DFT-HSE06 predicts that Ca3CoO6Rh (R-3c) has a density of states within about 0.4 eV of the Fermi energy of 0.015 states/eV per atom and a maximum local spin moment of 3.090 Bohr magnetons. When Ca3CoO6Rh (R-3c) is measured, the ordered moment is 3.7 μB (for Co, along c, ordered trigonal prismatic Co site, neutron diffraction).
vdW-DF2 predicts that IrSn4 (P4/nbm) has a density of states within about 0.4 eV of the Fermi energy of 0.513 states/eV per atom.
DFT-HSE06 gives neutral Sc on the Sn site (Sc_Sn) in PtRuScSn (I-4m2) (32-atom cell) a density of states within about 0.4 eV of the Fermi energy of 0.214 states/eV per atom.
DFT-r2SCAN predicts that a Na-on-Pt substitution (Na_Pt) in damiaoite (In2Pt) (1 in 8) has a density of states within about 0.4 eV of the Fermi energy of 0.383 states/eV per atom.
DFT-r2SCAN gives ordered Zr0.375Ti0.625N (R-3m) a density of states within about 0.4 eV of the Fermi energy of 0.387 states/eV per atom.
DFT-r2SCAN gives Co3Ga4Ir (Pmmm) a density of states within about 0.4 eV of the Fermi energy of 0.431 states/eV per atom, a spin polarization ratio near the Fermi energy of 7.89 %, an isotropic shear modulus μ (Hill approximation) of 80.21 GPa, a modulus of elasticity (Hill average) of 211.3 GPa, a maximum local spin moment of 0.760 Bohr magnetons and a Voigt-Reuss-Hill Poisson ratio ν_VRH of 0.317.
DFT-HSE06 predicts that Al2Au2SrY (Pmn2_1) has a density of states within about 0.4 eV of the Fermi energy of 0.417 states/eV per atom.
DFT-r2SCAN gives Pt substituting for Mg in Mg2VO4 (Fd-3m) (1 in 8) a density of states within about 0.4 eV of the Fermi energy of 0.298 states/eV per atom, a spin polarization ratio near the Fermi energy of 63.85 %, a cell spin magnetic moment of 4 Bohr magnetons and a maximum local spin moment of 1.493 Bohr magnetons.
BEEF-vdW predicts that Ba3Cu3Si2 (R-3m) has a density of states within about 0.4 eV of the Fermi energy of 0.399 states/eV per atom.
optB88-vdW predicts that a La-on-Y substitution (La_Y) in Ca4ScTe8Y3 (R-3m) (1 in 6) has a density of states within about 0.4 eV of the Fermi energy of 0.509 states/eV per atom.
mBEEF gives neutral C on the Al site (C_Al) in Al2CLaMn2 (P4/mmm) (24-atom cell) a density of states within about 0.4 eV of the Fermi energy of 0.514 states/eV per atom, a spin polarization ratio near the Fermi energy of 8.97 %, a cell spin magnetic moment of 18.22 Bohr magnetons and a maximum local spin moment of 2.765 Bohr magnetons.
HISS predicts that a Zn-on-In substitution (Zn_In) in AuInSn (F-43m) (1 in 8) (remark: doubtful) has a density of states within about 0.4 eV of the Fermi energy of 0.247 states/eV per atom.
r2SCAN+SOC gives Ba2Pt5Au5 (Pmmm) a density of states within about 0.4 eV of the Fermi energy of 0.455 states/eV per atom.
DFT-HSE06 gives CoIn5Sc (P4/mmm) a density of states within about 0.4 eV of the Fermi energy of 0.305 states/eV per atom.
DFT-PBEsol gives a Ca-on-Sr substitution (Ca_Sr) in Ga4Ir2RuSr (R-3m) (1 in 4) a density of states within about 0.4 eV of the Fermi energy of 0.398 states/eV per atom.
DFT (LDA) gives a neutral Co-site vacancy (V_Co) in CoFe6Si (P4/mmm) (32-atom cell) a density of states within about 0.4 eV of the Fermi energy of 0.988 states/eV per atom, a spin polarization ratio near the Fermi energy of -17.02 %, a cell spin magnetic moment of 56.57 Bohr magnetons and a maximum local spin moment of 2.332 Bohr magnetons.
WC gives a Pb-on-Mg substitution (Pb_Mg) in ordered Mg0.25Zn0.75Pd (P4/mmm) (25% Pb) a density of states within about 0.4 eV of the Fermi energy of 0.263 states/eV per atom.
DFT-r2SCAN predicts that a neutral O-site vacancy (V_O) (next to 1 Al) in AlMoO8Sr4 (Cmmm) (28-atom cell) has a density of states within about 0.4 eV of the Fermi energy of 0.161 states/eV per atom, a spin polarization ratio near the Fermi energy of 93.26 % and a cell spin magnetic moment of 4 Bohr magnetons.
DFT-HSE06 gives Hf2InV (P4/mmm) a density of states within about 0.4 eV of the Fermi energy of 0.743 states/eV per atom.
DFT-PBEsol predicts that a substitutional Y impurity (Y_Ru) in hcp Ru (1 in 36) has a density of states within about 0.4 eV of the Fermi energy of 0.849 states/eV per atom.
DFT-HSE06 predicts that neutral Ta on the W site (Ta_W) in Ta5W (Cmmm) (24-atom cell) has a density of states within about 0.4 eV of the Fermi energy of 0.927 states/eV per atom.
DFT (LDA) gives a neutral Ga vacancy in V5Ga2Si (Fmmm) (32-atom cell) a density of states within about 0.4 eV of the Fermi energy of 0.724 states/eV per atom.
r2SCAN+D3(BJ)+SOC predicts that a neutral Ba-site vacancy (V_Ba) in BaIr (P6_3/mmc) (32-atom cell) (remark: doubtful) has a density of states within about 0.4 eV of the Fermi energy of 0.688 states/eV per atom.
DFT-PBEsol gives a neutral Ta-site vacancy (V_Ta) in Nb6PdTa (I4/mmm) (32-atom cell) a density of states within about 0.4 eV of the Fermi energy of 0.972 states/eV per atom.